Calculated properties

gas-phase reaction RhBr2 → RhBr + Br
functional: PBE0-D3(BJ)
Rh-Br distance to the leaving ligand in the reactant: 2.334 Å
total Wiberg-Mayer bond order to the leaving ligand: 0.89
relaxed force constant of the bond that breaks: 207 N/m
Bader charge on the leaving ligand in the reactant: -0.39 e
electronic dissociation energy to unrelaxed fragments: 277 kJ/mol